First-principles data

We ran PBE0-D3(BJ)/SMD//B3LYP-D4 on the aqueous cleavage of the Si-O bond of Si(OSiH3)2(CH3)-OSiH3 (a cluster model of a low-k organosilicate) by water (helped by NH4⁺) (3 further explicit waters, etchant at 1 mol/L, associative path) (remark: this method missed its lab check) and found that its relative Gibbs energy of the pre-reactive complex (25 °C, separated reactants as zero) is 29.9 kJ mol⁻¹, its ΔG_TS1 vs. isolated reactants (Si–O bond making plus 2 H transfers, T = 25 °C) is 113.3 kJ mol⁻¹, its G_rel of the intermediate (adduct, 25 °C, separated reactants as reference) is 102.4 kJ mol⁻¹ and its Gibbs free energy of the product complex relative to the separated reactants at 25 °C is 35.0 kJ mol⁻¹.
When an isolated neutral Ca–W atom pair (lowest electronic state found, spin-unrestricted) is calculated with scalar-relativistic r2SCAN, the ⟨S**2⟩ at r = 2.2 Å is 6.28, the ⟨S**2⟩ at r = 2.4 Å is 12.04 and the ⟨S**2⟩ at r = 2.6 Å is 12.03.
We ran LAK on r2SCAN geometries on an O atom (bonded to 1 In, 2 Ga and 1 Zn; 2.68 Å from the defect) at an O vacancy holding two H (charge 0; as two H on metals; the missing O was bonded to 2 Ga and 1 Zn; nearest metals Ga at 1.9 Å, Zn at 2.1 Å, Ga at 2.5 Å, Ga at 3.1 Å and Zn at 3.4 Å) in InGaZnO4 with an amorphous structure (remark: such values missed their lab check; a learned potential made the glass) and found that its ¹⁷O quadrupole coupling C_Q (eQV_zz/h) is 2.84 MHz.
We ran BEEF-vdW on rescaled rev-vdW-DF2 geometries on magnesium incorporated at one Si lattice site 1.9 Å beneath the TaSi2(10-12) surface (Si-terminated) (remark: the same calculation in rev-vdW-DF2 missed its lab check on pure metals) and found that its substitutional energy of Mg at the Si site (μ_Mg and μ_Si from the pure solids) is 2.04 eV and its ΔE_seg (this site minus the equivalent site at 4.2 Å depth) is 0.44 eV.
We ran ωB97X-D3(BJ) on gaseous LaI3⁺ (doublet, rearranged, cation of: lanthanum triiodide) and found that its La Hirshfeld charge is 0.93 e, its Hirshfeld q_min(I) is -0.10 e, its most positive iodine Hirshfeld atomic charge is 0.08 e, its Hirshfeld spin population ρ_spin(La) is 0.01, its lowest Hirshfeld spin population among the iodine atoms is 0.00 and its highest I Hirshfeld spin population is 0.49.
We ran ωB97X-D3(BJ) on the product complex of the gas-phase ligand exchange BCl3 + AlH(CH3)2 → BHCl2 + Al(CH3)2Cl (singlet) and found that its r_B–Cl (bond cleaved in the reaction) is 1.96 Å, its Mayer bond order of the reaction's scissile B–Cl bond is 0.79, its r_Al–H (bond cleaved in the reaction) is 3.84 Å, its Mayer bond order of the reaction's scissile Al–H bond is 0.00, its distance between the B and H atoms that become bonded in the reaction is 1.19 Å and its MBO of the B–H bond that forms in the reaction is 0.97.
When the gas-phase reaction TiCl(OiPr)3 → Ti(OiPr)3 + Cl is calculated with a collision-limit estimate on PBE0-D3(BJ) (remark: not checked against measurements), the log10 of an upper bound on the high-pressure rate constant in s⁻¹ at 200 °C is -28.6, the log10 of an upper bound on the high-pressure rate constant in s⁻¹ at 300 °C is -20.4 and the log10 of an upper bound on the high-pressure rate constant in s⁻¹ at 400 °C is -14.7.
When gaseous MoO2I (name: iododioxomolybdenum) is calculated with ωB97X-D3(BJ), the ω_1 (harmonic, 6 modes in ascending order) is 104 1/cm, the ω_2 (harmonic, 6 modes in ascending order) is 141 1/cm, the ω_3 (harmonic, 6 modes in ascending order) is 232 1/cm, the ω_4 (harmonic, 6 modes in ascending order) is 374 1/cm, the ω_5 (harmonic, 6 modes in ascending order) is 1029 1/cm and the ω_6 (harmonic, 6 modes in ascending order) is 1085 1/cm.
When BH2OC(CF3)(CHC(CF3)(O))* → BHOC(CF3)(CHC(CF3)(O))* + H* on Ir(211) is calculated with optB88-vdW//rev-vdW-DF2 (remark: the same calculation in rev-vdW-DF2 missed its lab check; the barrier may be far too high, as the path may not begin at the reactant's lowest pose), the E_TS − E(gas-phase reactant) is -2.30 eV.
When the etch step (*N)3SiF + HF(g) + H2O(g) → (*N)2SiF2 + *NH + H2O(g) (HF breaking the Si-N back bond, with H2O as the proton's relay) on a-Si3N4 slab carrying 4.3 F and 4.3 NH per nm² of surface (at the Si that starts bonded to F at 1.58, N at 1.73, N at 1.77 and N at 1.80 Å, whose 1.77 Å bond breaks, 1.16 nm² cell) is calculated with r2SCAN+rVV10 (remark: its edge-sharing tetrahedra may be unusually reactive; one patch of a glass that a learned potential made; one site of one small amorphous model; the surface is metastable, as it has a lower form), the final-state length of the newly formed Si–F bond is 1.59 Å and the final-state length of the newly formed N–H bond is 1.01 Å.
When an isolated pair of neutral Na and Ti atoms (lowest electronic state found, relative to the separate atoms) is calculated with scalar-relativistic CCSD(T) (remark: not checked against measurements), the interaction energy at a separation of 0.9 Å is 86.77 eV, the interaction energy at a separation of 1 Å is 59.76 eV, the interaction energy at a separation of 1.1 Å is 40.10 eV, the interaction energy at a separation of 1.2 Å is 26.72 eV, the interaction energy at a separation of 1.3 Å is 17.73 eV and the interaction energy at a separation of 1.4 Å is 11.82 eV.
When the reaction SiH4(g) → SiH3* + H* (dissociative adsorption; SiH3 goes to the Ge atom and H to the Sn atom) at the two atoms of one dimer (bare Ge and bare Sn) on hydrogen-passivated (2×1) reconstruction of the germanium (001) surface, outside the reaction site (2.56 nm² cell) is calculated with r2SCAN+rVV10 (remark: this method missed its lab check on barriers), the energy barrier measured from the adsorbed state is 1.46 eV, the saddle-point energy relative to the separated reactants is 1.15 eV, the ΔE‡_rev is 2.48 eV and the energetic span of the reaction path (largest rise from any state to a later one) is 1.46 eV.